Simulation summary

Calculations on C14H4Cl6N4 (P-1) with HSE06+D3(BJ) (remark: without LO-TO splitting) yield a highest optical phonon frequency at Γ of 3225 cm^-1.
Calculations on Mo1 Nb1 Te4 (P-3m1) with DFT (LDA) yield a N(E) within ~0.4 eV of EF of 0.478 states/eV per atom.
Calculations on In2SnBr2I4 (C2/m) with DFT-r2SCAN yield an electron effective mass m* of 0.31 mₑ.
Calculations on Al3 Cu2 Ru1 (P-3m1) with SevenNet-l3i5 (machine-learned potential) yield a compression modulus of 149 GPa.
Calculations on ZrO2 (P42/nmc) (+2.25% shear strain between [001] and [110]) with DFT-r2SCAN yield an electron effective mass m* of 0.83 mₑ.
Calculations on Fe1 Pd5 (P4/mmm) with rMS-RPBEl yield a N(E) within ~0.2 eV of EF of 1.095 states/eV per atom, a spin polarisation near the Fermi level of -34.06 % and a highest spin moment of any atom of 3.199 μB.
Calculations on In6GaAs6Sb (R3m) (+3.6% biaxial strain in the (0001) plane, other dimensions held) with DFT-HSE06 yield a calculated bandgap energy of 0.00 eV.
Calculations on Au3 Pd1 (I4/mmm) with SevenNet-0 (machine-learned potential) yield a shear modulus (VRH average) of 20.32 GPa, a Young's modulus E in the Hill approximation of 58.21 GPa, a single-crystal elastic constant C11 of 161.2 GPa, a single-crystal elastic constant C12 of 132.3 GPa, a single-crystal elastic constant C13 of 134.7 GPa and a single-crystal elastic constant C33 of 161.3 GPa.
Calculations on CrFe2Ni5 (I4/mmm) with PBEsol+DMFT yield a calculated bandgap energy of 0.00 eV.
With r2SCAN+D3(BJ), we obtain for C30H36Br2N2O4 (P-1) (under 1 GPa) a min. optical phonon freq. at Γ (imag. as negative) of 35.04 cm^-1.
Calculations on Al6 Ni3 Pt2 Ti1 (Amm2) with PET-OMat-S (machine-learned potential) yield a ΔEf of -0.67 eV/atom.
With DFT-r2SCAN, we obtain for Mg3 Pb5 S8 (R3m) (in the unit cell of Mg3Cd5S8) a calculated bandgap energy of 0.61 eV.
Calculations on SrHOI (C2/m) with DFT-PBEsol yield an electron effective mass m* of 0.30 mₑ.
Calculations on indium gallium zinc oxide (InGaZnO4) (R3m) with MS2 yield a cell volume per atom of 11.7 Å³/atom.
With AM05, we obtain for Ni1 Pd1 Sr1 Zn5 (Imm2) a N(E) within ~0.2 eV of EF of 0.461 states/eV per atom.
With LAK, we obtain for TaNbO4 (Pmn21) (at 20 GPa) a N(E) within ~0.4 eV of EF of 0.338 states/eV per atom.
Calculations on MoAu3 (I4/mmm) with DFT-PBEsol yield a cell volume per atom of 16.7 Å³/atom.
Calculations on Mo1 Ni1 Ru1 W1 (Pmm2) with OFR2 yield a ΔEf of 0.05 eV/atom.
Calculations on Se8 Ti1 Zr3 (Cmmm) (ε_[010] = -1.5%, uniaxial) with DFT-HSE06 yield a calculated bandgap energy of 0.46 eV.
Calculations on Cd1 Cu2 Se4 Si1 (Ama2) with DFT-r2SCAN yield a ΔEf of -0.35 eV/atom.
Calculations on C2 Cr2 N3 Ti3 (I4mm) (in the unit cell of Zr3Cr2C2N3) with DFT-PBEsol yield a N(E) within ~0.2 eV of EF of 0.393 states/eV per atom, a spin polarisation near the Fermi level of 32.81 % and a highest spin moment of any atom of 2.800 μB.
Calculations on C4H12F4O2Se2Sn2 (P-1) (under 8 GPa) with HSE06+D3(BJ) yield a calculated bandgap energy of 4.42 eV.
With DFT (LDA), we obtain for Bi1 O4 Sc1 (Cmmm) (under 6 GPa) a calculated bandgap energy of 0.61 eV.
With r2SCAN+D3(BJ), we obtain for As2 Au2 Na1 Rb3 (Pm) (remark: doubtful: it includes the strain energy of another functional's geometry) a ΔEf of -0.56 eV/atom.
Calculations on Ce1 K1 O6 Ru2 (P4/mmm) with SevenNet-l3i5 (machine-learned potential) yield a shear modulus (VRH average) of 51.86 GPa, a Young's modulus E in the Hill approximation of 142.8 GPa, a single-crystal elastic constant C11 of 290.3 GPa, a single-crystal elastic constant C12 of 104.1 GPa, a single-crystal elastic constant C13 of 164.4 GPa and a single-crystal elastic constant C33 of 320.6 GPa.
Calculations on digallium pentatelluride (Ga2Te5) (I4/m) (strained +1.12% in shear between [001] and [100]) with SCAN (remark: doubtful) yield an electron effective mass m* of 0.20 mₑ.
Calculations on Ag2 Ga1 Ge1 O6 Y1 (C2) with DFT-PBEsol yield a directionally averaged hole effective mass (harmonic mean) of 1.579 mₑ and a median photon energy of the optical transitions of 6.944 eV.
With DFT-r2SCAN, we obtain for Hg2 Mg1 S6 Zn3 (Pm) a ΔEf of -0.80 eV/atom.
With PET-OMat-S (machine-learned potential), we obtain for Co2 Cr1 Mo4 V5 (C2/m) (remark: without LO-TO splitting) a highest optical phonon frequency at Γ of 404 cm^-1.
With DFT-PBEsol, we obtain for Cu2 Se5 Sr2 Zr1 (C2/m) a cell volume per atom of 22.5 Å³/atom.
Calculations on Ge7Si5 (Pm) with DFT-r2SCAN (remark: doubtful) yield an electron effective mass m* of 0.26 mₑ.
With DFT (LDA), we obtain for In1 Ti5 (Cmmm) (ε_[010] = +1.5%, uniaxial) a N(E) within ~0.2 eV of EF of 1.407 states/eV per atom.